InGa3Se4 in Cm, sheet, 2 layers
functional: DFT (LDA)
m_h* (harmonic average over directions): 1.755 m₀

Sc2InCu3O6 in C2/m, monoclinic
functional: DFT-PBEsol
remark: doubtful
m_h* (harmonic average over directions): 2.549 m₀

Sn8SSe5Te2 in Pm
functional: rev-vdW-DF2
m_h* (harmonic average over directions): 0.335 m₀

In2Ga3AlSb6 in Cm, monoclinic
functional: DFT (r2SCAN)
remark: doubtful: the gap is so narrow that the bands may be inverted
m_h* (harmonic average over directions): 0.068 m₀

HfSiO4 in I41/amd, tetragonal
functional: DFT-PBE
m_h* (harmonic average over directions): 2.399 m₀

In2AlGaO6 in R3, rhombohedral
functional: DFT-PBE
remark: doubtful
m_h* (harmonic average over directions): 1.991 m₀

Sn3Ge5S3Se5 in Pm, monoclinic, 2D sheet, 2 ML
functional: DFT (LDA)
m_h* (harmonic average over directions): 0.275 m₀

RbKSn2O3 in R-3m
functional: DFT-PBEsol
m_h* (harmonic average over directions): 0.227 m₀

PbSbAsO6 in P312
functional: DFT-PBE
m_h* (harmonic average over directions): 0.672 m₀
Voigt–Reuss–Hill shear modulus: 47.44 GPa
isotropic Young's modulus in the Voigt–Reuss–Hill (VRH) scheme: 123.3 GPa
highest phonon frequency at q = 0 for the cell used in the calculation: 653.5 cm⁻¹
mixing enthalpy with respect to P-31m PbAs2O6 and P-31m PbSb2O6: 12.95 meV/atom
polycrystalline Poisson's ratio ν (Hill average): 0.300

Ga3AlIn2N6 in P31m, trigonal
functional: RPBE
m_h* (harmonic average over directions): 0.409 m₀

AlInGa2Zn2O8 in C2/m, monoclinic
functional: r2SCAN+D4
remark: doubtful
m_h* (harmonic average over directions): 2.413 m₀

In3GaAlP5 in R3m
functional: DFT (r2SCAN)
m_h* (harmonic average over directions): 0.230 m₀

ScTaO4 in Cmc21, orthorhombic
functional: revPBE
remark: doubtful
m_h* (harmonic average over directions): 1.528 m₀

Al6As2PSb3 in Cm, monoclinic
functional: DFT-PBE
m_h* (harmonic average over directions): 0.198 m₀
Voigt–Reuss–Hill shear modulus: 34.00 GPa
isotropic Young's modulus in the Voigt–Reuss–Hill (VRH) scheme: 85.28 GPa
highest phonon frequency at q = 0 for the cell used in the calculation: 385.5 cm⁻¹
mixing enthalpy with respect to R3m Al2AsSb and R3m Al2PSb: -0.445 meV/atom

beta-GaSe in P63/mmc, hexagonal
functional: DFT (LDA)
m_h* (harmonic average over directions): 0.202 m₀
measured: hole mass = 0.2 m_e (hexagonal, along c)

Ge4STeSe2 in Pm, monoclinic
functional: rev-vdW-DF2
m_h* (harmonic average over directions): 0.675 m₀
Voigt–Reuss–Hill shear modulus: 15.78 GPa
isotropic Young's modulus in the Voigt–Reuss–Hill (VRH) scheme: 39.86 GPa
highest phonon frequency at q = 0 for the cell used in the calculation: 280.4 cm⁻¹
polycrystalline Poisson's ratio ν (Hill average): 0.263

WMoO6 in Pmc21, sheet, 1 layer
functional: r2SCAN+rVV10
m_h* (harmonic average over directions): 1.183 m₀

In3AlP3Sb in Pmm2
functional: SCAN
remark: doubtful
m_h* (harmonic average over directions): 0.154 m₀

CdI2-type SnSe2, 2D sheet, 2 ML
functional: DFT (r2SCAN)
m_h* (harmonic average over directions): 0.336 m₀

HfSnSi2O8 in I-4m2
functional: DFT-PBE
m_h* (harmonic average over directions): 2.349 m₀
Voigt–Reuss–Hill shear modulus: 94.19 GPa
isotropic Young's modulus in the Voigt–Reuss–Hill (VRH) scheme: 243.9 GPa
highest phonon frequency at q = 0 for the cell used in the calculation: 969.1 cm⁻¹
mixing enthalpy with respect to I41/amd HfSiO4 and I41/amd SnSiO4: -6.242 meV/atom
polycrystalline Poisson's ratio ν (Hill average): 0.295

GeBi2Te4 in R-3m, rhombohedral, 2D sheet, 2 ML
functional: rev-vdW-DF2
m_h* (harmonic average over directions): 0.269 m₀

SnSiO4 in C2, monoclinic
functional: DFT-PBEsol
m_h* (harmonic average over directions): 2.065 m₀

HfTi2SiO8 in Pm, monoclinic
functional: DFT-PBEsol
m_h* (harmonic average over directions): 1.853 m₀

Li4TaNb3O12 in R3, rhombohedral
functional: DFT-PBE
m_h* (harmonic average over directions): 2.048 m₀
mixing enthalpy with respect to R3c LiTaO3 and R3c LiNbO3: 1.624 meV/atom